crystal  symmetry  system  functional  remark  result
GeSb2Te4  -  neutral Ge vacancy in a sheet, 28-atom cell  r2SCAN meta-GGA  doubtful  net magnetic moment of the simulation cell (spin only) 0.211 Bohr magnetons; largest local magnetic moment (spin contribution) 0.020 Bohr magnetons
PdZnIn4  P4/mmm, no. 123  -  DFT (PBEsol)  -  density of states within about 0.4 eV of the Fermi energy 0.332 states/eV per atom
Bi3As5Se12  Pm, no. 6  -  DFT (PBEsol)  doubtful: the cell and its end members may not have kept one structure  ΔH_mix relative to Bi2Se3 (Pnma) and As2Se3 (Pnma) 28.02 meV atom⁻¹
Ta2Ir2AlSb(110) surface  I-42d, no. 122  4.3 Å film  r2SCAN+D3(BJ)-ATM  -  work function Φ 4.39 eV